DFT results

Q: What does LAK ΔSCF on r2SCAN geometries give for a Ga atom (neighbours O at 1.84, 1.85, 1.90 and 1.92 Å; nearest metal Ga at 2.95 Å; 1.72 Å from the defect) at an O vacancy (charge +2; the missing O was bonded to 3 Ga; nearest metals Ga at 1.7 Å, Ga at 2.1 Å, Ga at 2.8 Å, Ga at 3.1 Å and Ga at 3.6 Å) in Ga2O3 with an amorphous structure (remark: not checked against measurements; a learned potential made the glass; includes a lasting rearrangement of the glass; without the cell's charged background, about 0.2 eV higher per unit of positive charge)?
A: The Ga 2p core-level binding energy shift relative to the Ga average in the defect-free film is 1.25 eV.

Q: What does r2SCAN ΔSCF give for a Ga atom (with a share of the trapped electrons; neighbours O at 1.84, 1.91 and 2.04 Å; nearest metal Zn at 2.41 Å; 4.08 Å from the defect) at interstitial H (charge -1; as a hydroxyl; nearest metals Zn at 2.2 Å, Ga at 2.5 Å, Zn at 2.5 Å, Zn at 2.7 Å and Ga at 3.0 Å) in amorphous Ga-Zn-O with Ga:Zn = 1:1 (remark: not checked against measurements; a learned potential made the glass; metals trap two of the electrons; without the cell's charged background, about 0.2 eV higher per unit of positive charge)?
A: The Ga 2p core-level binding energy shift relative to the Ga average in the defect-free film is -1.06 eV.